Simulation summary

The recoil ejection of N from the surface of Cl-modified TiN(100) (N → 3 Cl, 2.8 per nm²), initially bare (outward normal impulse on the nitrogen atom, bound to the surface via 4 titanium neighbors and recessed 2.65 Å from the highest atom, recoil energy 11.79 eV, one trajectory in a 0.71 nm² cell at 0 K) was studied in r²SCAN molecular dynamics, where its N kinetic energy perpendicular to the surface at 66.49 fs equals 0.13 eV, its N kinetic energy perpendicular to the surface at 122 fs equals 0.30 eV, its N kinetic energy perpendicular to the surface at 144.46 fs equals 0.62 eV, its N kinetic energy perpendicular to the surface at 160.36 fs equals 0.95 eV and its N kinetic energy perpendicular to the surface at 174.63 fs equals 1.00 eV.